Calculations on interstitial B at the coincident interface between NiSi2(111) with Si termination and TiN(111) with N termination (most stable site, solute coverage 1 atom per 0.88 nm², 7:12 coincidence cell, 10.9° rotation, TiN strained -2.8% and -2.8%) with r2SCAN (remark: an idealized interface, with no sites tried inside the TiN) yield a shortest B-N distance from the solute of 1.47 Å, a shortest B-Ni distance from the solute of 1.99 Å, a QTAIM charge of the B solute of 1.38 e and a Voronoi cell volume of the B solute of 8.7 Å^3.